Computed values

| crystal | space group | functional | CBM effective mass [mₑ] |
|---|---|---|---|
| triclinic Mo4S6TeSe | P1, No. 1 | optB88-vdW | 0.69 |